Calculated properties

Formula & Symmetry & Case & Theory & Remark & net spin moment [μ_B/atom] \\
\hline
tetragonal AlVBi2O6 & P4/mmm & - & PBEsol+SOC & - & 0.2 \\
triclinic Al5Ir2NiCo2 & P-1 & C2/m atomic arrangement & SOGGA11 & - & 0.1 \\
trigonal VMnInF6 & P312 & - & DFT (r2SCAN) & - & 0.8 \\
cubic Ni7LaO12 & Im-3 & in the LuNi7O12 lattice & DFT-PBEsol & - & 0.2 \\
VReSe2Te2 & P-6m2 & - & rev-vdW-DF2 & - & 0.1 \\
MnNi2Al & P4/mmm & - & DFT (r2SCAN) & - & 1.2 \\
trigonal Pd7Co2 & P-31m & - & PBEsol+SOC & - & 0.7 \\
cubic perovskite VCaO3 & - & in the SrVO3 lattice & AM05+U & - & 0.2 \\
orthorhombic CrZr2Hf2N5 & Immm & alternating spin-up and spin-down (001) planes & DFT (r2SCAN) & - & 0.0 \\
orthorhombic Cu2Ag2EuLaGe4 & C222 & in the SrEuAg2Cu2Ge4 lattice & HSEsol & - & 0.7 \\
tetragonal MnCs2Cl5Br & I4mm & ↑↑ spin arrangement & HSE12s & - & 0.3 \\
Y2Co4In3 & P-3m1 & - & AM05 & - & 0.3 \\
rhombohedral CuCoY2O6 & R-3 & - & DFT (r2SCAN) & doubtful & 0.2 \\
tetragonal Ga8RuU2 & P4/mmm & +1.6% uniaxial deformation along [001] & PBEsol+SOC & not the ground state; doubtful & 0.2 \\
tetragonal InPt6Co & P4/mmm & - & DFT-PBEsol & not the ground state & 0.4 \\
tetragonal MnNaAsO4 & I-4 & ↑↑ spin arrangement & DFT-PBEsol & - & 0.7 \\
C15 uranium dialuminide & - & - & PBEsol+SOC & - & 0.6 \\
orthorhombic Al2CoSeO8 & Cmmm & in the CoAl2TeO8 lattice & MS1 & - & 0.1 \\
anti-ThCr2Si2-type BiGd2O2 & - & [100], [001] shear strain component = +1.5% & DFT (r2SCAN) & - & 2.8 \\
hexagonal CoZr2As2 & P6_3/mmc & - & DFT (r2SCAN) & - & 0.2 \\
orthorhombic Ru2CuAg3 & Amm2 & - & DFT-PBEsol & - & 0.1 \\
tetragonal In3Au12Fe & P4/mmm & - & DFT (r2SCAN) & - & 0.2 \\
tetragonal Fe2TiScC & P4/mmm & in the ScMnFe2C lattice & DFT (LDA) & - & 0.0 \\
Fe9Al2Zn & P-3m1 & - & DFT-PBEsol & - & 1.7 \\
PuRuB4 & Cmmm & +1% uniaxial strain along [010] & DFT-PBEsol & not the ground state & 0.8 \\
tetragonal PdMn & P4/mmm & +2% equibiaxial strain in (001) & hybrid DFT (HSE06) & not the ground state & 2.4 \\
Mn4GaAl3 & Pmmm & spins alternating (010) planes & MVS & - & 0.0 \\
orthorhombic V2CdO4 & Cmcm & - & DFT (LDA) & not the ground state & 0.1 \\
monoclinic PbNiK2O4 & P2/m & FM & AM05+U & - & 0.2 \\
MnRu2PtNi4 & P4/mmm & on the lattice of MnFe2PtNi4 & DFT (r2SCAN) & - & 1.2 \\
trigonal PbFe5 & P-3m1 & - & AM05 & - & 2.0 \\
SrCa5Ir2O12 & P1 & - & HLE16 & - & 0.3 \\